Within HSE06 with spin–orbit coupling, the In0.625Ga0.375As0.9375P0.0625/AlGaSb (43.75% Al) heterojunction, pseudomorphic on GaSb(001) is found to have a CBO (Al0.4375Ga0.5625Sb − In0.625Ga0.375As0.9375P0.0625) of 1.18 eV, a VBO (In0.625Ga0.375As0.9375P0.0625 − Al0.4375Ga0.5625Sb) of -0.242 eV, a computed Eg(In0.625Ga0.375As0.9375P0.0625) of 0.180 eV and a computed Eg(Al0.4375Ga0.5625Sb) of 1.12 eV.